Simulation summary

Calculations on La3Sn [No. 63] with DFT (r2SCAN) yield a ΔH_f of -0.54 eV per atom.
With DFT-PBEsol, we obtain for V6CSb2Te2 [R-3m] a ΔH_f of -0.21 eV per atom.
Calculations on MgNi4S5 [No. 20] with r2SCAN+rVV10 yield a ΔH_f of -0.70 eV per atom.
Calculations on Sm2Au9Al14 [I4/mmm] with DFT (r2SCAN) yield a ΔH_f of -0.61 eV per atom.
With DFT (r2SCAN), we obtain for Hf2N4Si [No. 70] a ΔH_f of -1.57 eV per atom.
With DFT (r2SCAN), we obtain for BaHf5Sn3 [No. 63] a ΔH_f of -0.35 eV per atom.
With DFT (r2SCAN), we obtain for Sr2Sc2O5 [P-3m1] a ΔH_f of -3.34 eV per atom.
Calculations on Sc4ZrN2 [P63/mmc] with DFT (r2SCAN) yield a ΔH_f of -1.24 eV per atom.
With DFT (r2SCAN), we obtain for BaMo2O6 [No. 63] a ΔH_f of -2.47 eV per atom.
Calculations on VO(AsO4) [Pnma] with DFT (r2SCAN) yield a ΔH_f of -1.86 eV per atom.
With DFT (r2SCAN), we obtain for CrGa8Ti7 [No. 139] a ΔH_f of -0.45 eV per atom.
Calculations on O7Ta2V [No. 4] with r2SCAN+U+rVV10 yield a ΔH_f of -2.93 eV per atom.
With r2SCAN+rVV10, we obtain for S5SnVY [No. 55] a ΔH_f of -1.26 eV per atom.
With DFT (r2SCAN), we obtain for B2Ru3Ti [No. 8] a ΔH_f of -0.56 eV per atom.
With r2SCAN+U, we obtain for InIrO5Ti [No. 156] a ΔH_f of -1.86 eV per atom.
Calculations on F6OSiTi [No. 1] with r2SCAN+rVV10 yield a ΔH_f of -3.48 eV per atom.
With r2SCAN+rVV10, we obtain for STe2Y2 [No. 63] a ΔH_f of -1.92 eV per atom.
With DFT (r2SCAN), we obtain for COsRe4 [No. 164] a ΔH_f of -0.05 eV per atom.
With r2SCAN+U, we obtain for Al2O5Ti3 [No. 15] a ΔH_f of -2.57 eV per atom.
With DFT-PBEsol, we obtain for Zr2TaFe6 [P-3m1] a ΔH_f of -0.25 eV per atom.
With DFT (r2SCAN), we obtain for Si3O6I [R-3m] a ΔH_f of -2.70 eV per atom.
With DFT (r2SCAN), we obtain for N2Ta [No. 164] a ΔH_f of -0.73 eV per atom.
Calculations on La4Ni5Ru [No. 12] with DFT (r2SCAN) yield a ΔH_f of -0.28 eV per atom.
With DFT (r2SCAN), we obtain for Mn2Ni3Si3 [P21/m] a ΔH_f of -0.46 eV per atom.
With r2SCAN+rVV10, we obtain for Sn5Te4 [No. 164] a ΔH_f of -0.16 eV per atom.
Calculations on BaO [No. 87] with DFT (r2SCAN) yield a ΔH_f of -2.59 eV per atom. In the lab, BaO (Fm-3m) shows a formation enthalpy of -2.893 eV/atom (298 K).
With DFT (r2SCAN), we obtain for CaRuInGe2 [Pbcm] a ΔH_f of -0.32 eV per atom.
Calculations on HfMgO6ScTi [No. 146] with DFT (r2SCAN) yield a ΔH_f of -3.44 eV per atom.
With DFT (r2SCAN), we obtain for MoFeC [Pna21] a ΔH_f of 0.13 eV per atom.
With r2SCAN+rVV10, we obtain for As4Ni5 [No. 31] a ΔH_f of -0.28 eV per atom.
With DFT (r2SCAN), we obtain for MnTi [No. 221] a ΔH_f of -0.12 eV per atom.
Calculations on B-phase O2V with r2SCAN+rVV10 yield a ΔH_f of -2.67 eV per atom. Experiment gives O2V (P21/c) a formation enthalpy of -714.1 kJ/mol (298 K).